With HISS, we obtain for a normal Si-Si bond with added oxygen near the Si(001)/SiO2 interface in model 3 (1.6 Å into the Si from interface 1) (remark: one site in one model; a metastable level in HSE06; the defect moves or rebonds away from this site; the same calculation in HSE06 missed its lab check) a Fermi energy relative to the Si VBM at which charge states +2 and +1 are equally stable of 0.55 eV.